Computed values

ordered Mg0.125Zn0.875Se (F-43m, no. 216), Sc_Mg, atomically ordered alloy
functional: HSE
shortest Sc–Se bond length, q = +1: 2.56 Å
distance of the Sc atom from the lattice site, charge +1: 0.03 Å